r2SCAN+rVV10 predicts that orthorhombic PtOF2 (space group No. 29) has a mean electron mass of 2.20 electron masses.